DFT results

Task: estimate the PET-OMat-S (machine-learned potential) result for InGaAlSb3 (space group Imm2, No. 44).
Answer: wavenumber of the lowest-lying optical phonon at the Brillouin zone centre (negative if imaginary) 42.91 cm^-1

Q: What does GGA-PBE give for ZnO (space group P4_2/mnm, No. 136)?
A: The wavenumber of the lowest-lying optical phonon at the Brillouin zone centre (negative if imaginary) is 54.38 cm^-1.

Q: What does GGA-PBE give for Pt2Cu3 (space group P63/mmc)?
A: The wavenumber of the lowest-lying optical phonon at the Brillouin zone centre (negative if imaginary) is 42.81 cm^-1.

Q: What does GGA-PBE give for Al4As3Sb (space group R3m, No. 160) (pressurized to 8 GPa)?
A: The wavenumber of the lowest-lying optical phonon at the Brillouin zone centre (negative if imaginary) is 38.91 cm^-1.